{"formula": "HfZrO4", "sg": "#7", "case": "W(Hf)-F(O) pair, alloy with ordered site occupancies, energetically preferred defect structure taken separately for each charge", "xc": "DD-r2SCAN", "remark": "the supercell may bias an open shell's anisotropy; not checked against measurements", "lowest principal value of the elastic dipole (positive if it expands the crystal) (charge -1, Fermi level at the valence band top) [eV]": 3.0, "middle principal value of the elastic dipole (positive if it expands the crystal) (charge -1, Fermi level at the valence band top) [eV]": 7.6, "highest principal value of the elastic dipole (positive if it expands the crystal) (charge -1, Fermi level at the valence band top) [eV]": 11.3}
{"formula": "GaN", "sg": "#186", "case": "(10-10) cleavage, WZ, layer spacing at cut 1.84 Å, both faces Ga–N terminated", "xc": "r²SCAN", "rigid separation energy (at a rigid opening of 0.15 Å) [J/m²]": 0.203, "rigid separation energy (at a rigid opening of 0.3 Å) [J/m²]": 0.659, "rigid separation energy (at a rigid opening of 0.45 Å) [J/m²]": 1.203, "rigid separation energy (at a rigid opening of 0.6 Å) [J/m²]": 1.756, "rigid separation energy (at a rigid opening of 0.8 Å) [J/m²]": 2.431, "rigid separation energy (at a rigid opening of 1.05 Å) [J/m²]": 3.123}
{"formula": "amorphous In-Ga-Zn oxide (In:Ga:Zn = 4:2:3)", "case": "O atom (bonded to 2 In and 2 Zn; 2.77 Å from the defect) at an O vacancy (charge 0; the missing O was bonded to 2 In and 1 Ga; nearest metals Ga at 1.4 Å, In at 1.8 Å, In at 2.3 Å, Zn at 2.7 Å and Zn at 3.4 Å)", "xc": "r²SCAN", "remark": "not checked against measurements; a learned potential made the glass; with the core hole its sign may differ", "initial-state O 1s binding-energy shift (relative to its element's mean in the defect-free film) [eV]": -0.06, "initial-state O 1s binding-energy shift (relative to the same atom without the defect) [eV]": -0.01}
{"formula": "beta-Si3N4", "case": "V(Si)-C(Si) pair, charge 0, spin 1, about C1 symmetry, nucleus: Si with 4 N at 1.70 to 1.80 Å, 1.7 Å from the atom with the most spin", "xc": "HSE06", "remark": "the ground state is unsure; the isotropic part lacks core polarization", "principal ²⁹Si hyperfine value (smallest in size) [MHz]": 14.2, "principal ²⁹Si hyperfine value (middle in size) [MHz]": 16.3, "principal ²⁹Si hyperfine value (largest in size) [MHz]": 17.0}
{"formula": "the transition state in the aqueous cleavage of the Ge-Ge bond of GeH2(GeH3)-GeH3 (a cluster model of germanium) by HF2⁻", "case": "3 further explicit waters, etchant at 1 mol/L, direct path with no adduct; at this point: Ge-F forms, Ge-Ge breaks and H transfer", "xc": "B3LYP-D4/C-PCM", "Ge-Ge distance (bond to the leaving group) [Å]": 2.887, "magnitude of the imaginary frequency [cm-1]": 93, "Ge-F distance (forming bond) [Å]": 1.986, "angle between the forming bond and the bond to the leaving group [degrees]": 170}
{"formula": "aqueous cleavage of the Si-O bond of Si(OH)3-OPO(OH)2 (a cluster model of phosphosilicate glass) by HF with H3O⁺", "case": "3 extra explicit H2O, [preassociated etchant] = 1 M, associative mechanism", "xc": "LC-ωPBE-D3(BJ)/SMD//B3LYP-D4", "remark": "this method missed its lab check", "Gibbs energy of the reactant complex relative to the separated reactants (25 °C) [kJ/mol]": 4.0, "Gibbs energy of the first transition state relative to the separated reactants (Si-F forms and 2 H transfers, 25 °C) [kJ/mol]": 34.6, "Gibbs energy of the first intermediate relative to the separated reactants (adduct, 25 °C) [kJ/mol]": -15.4, "Gibbs energy of the second transition state relative to the separated reactants (H transfer, 25 °C) [kJ/mol]": -3.3, "Gibbs energy of the second intermediate relative to the separated reactants (adduct, 25 °C) [kJ/mol]": -9.3, "Gibbs energy of the third transition state relative to the separated reactants (Si-O breaks, 25 °C) [kJ/mol]": 4.1}
{"formula": "interstitial H near the Si(001)/HfO2 interface", "case": "7.9 Å into the Si from interface 2, the lower (001) face of Si against HfO2, bonded to 2 Si at charge +1, bonded to 1 Si at charge -1", "xc": "HSE06", "remark": "one site in one model; its depth differs with its charge; this method missed its lab check", "transition level above valence band of Si (+1/-1) [eV]": 0.81, "transition level below conduction band of Si (+1/-1) [eV]": 0.32, "transition level above valence band of amorphous HfO2 (+1/-1) [eV]": 3.58, "transition level below conduction band of amorphous HfO2 (+1/-1) [eV]": 1.97}
{"formula": "the gas-phase dissociative electron attachment e⁻ + AlMe2(OAc) → AlMe2⁻ + OAc", "xc": "ωB97M-V//ωB97X-D3(BJ)", "remark": "not checked against measurements", "thermochemical threshold energy at 0 K [eV]": 5.23}